Simulation summary

| Crystal | Symmetry | Case | Functional | Remark | Isotropic ²⁹Si hyperfine coupling a [MHz] | Axial ²⁹Si hyperfine coupling b (A∥ = a + 2b) [MHz] |
|---|---|---|---|---|---|---|
| diamond cubic Si | Fd-3m | Al on Si's site next to interstitial Cr, charge +1, spin 2, about Cs symmetry, nucleus: Si with 3 Si at 2.35 to 2.37 Å, 1 Al at 2.55 Å and 1 Cr at 2.65 Å, 2.65 Å from the atom with the most spin, mean of 2 alike | r²SCAN on HSE06 geometries | the isotropic part lacks core polarization | 6.92 | 2.38 |